First-principles data

When hexagonal ZnO (P63mc) with Pb substituting for 6.25% of the Zn atoms (2.6×10²¹ cm⁻³) (periodic dopants in charge state q = 0, undoped lattice parameters from r2SCAN, w/o SOC) is calculated with HSE06 on r2SCAN geometries (remark: not checked against measurements), the average energy of the Pb p states in the conduction band above the VB edge is 5.80 eV, the bottom of the Pb p level in the conduction band (above the valence band edge) is 5.71 eV, the upper edge of the Pb p band in the conduction band, relative to the VBM is 5.84 eV, the Pb p level filling (conduction band) is 0.0 % and the share on Pb of the Pb p level in the conduction band is 37 %.